HfO2:Sr (Pca2₁, 6.25% cation-site substitution, 3.12% of O sites vacant for charge balance), (001) film at +2% biaxial strain, one quasi-random Hf30Sr2O62 cell, single domain, axis 1 the long one and 3 along the polarization as counted from fluorite | r2SCAN (remark: not checked against measurements) | piezoelectric constant d33,f of a clamped film (along its normal): -6.44 pm/V
clean (110) surface of tungsten, HfCl4 adsorbed on a full inhibitor layer of 1,2,4-triazole (bound by triazole → C2H3N3*; 2.7 per nm²), 1.48 nm² cell | transition-state theory on rev-vdW-DF2//r2SCAN+rVV10 (remark: not checked against measurements; with estimated vibrations) | Arrhenius activation energy of molecular desorption (250 °C): 1.46 eV | log10 of the rate constant of molecular desorption in s⁻¹ (150 °C): 0.9 | log10 of the rate constant of molecular desorption in s⁻¹ (250 °C): 4.2 | log10 of the rate constant of molecular desorption in s⁻¹ (350 °C): 6.5
gas-phase reaction ZrCl3(StBu) → ZrCl3(SH) + Me2C=CH2 | PBE0-D3(BJ) (remark: not checked against measurements) | reaction enthalpy at 298 K: 88.1 kJ/mol | reaction entropy at 298 K and 1 bar: 193 J/(mol K)
ZnO [P63mc], F on O's site at the prismatic stacking fault on (11-20), with a shift of 1/2[1-101], charge +1 | r2SCAN | Bader charge of F (on the site nearest the fault plane): -0.81 e | distance from F to its nearest atom (on the site nearest the fault plane): 2.075 Å | Bader charge of F (far from the fault): -0.81 e | distance from F to its nearest atom (far from the fault): 2.162 Å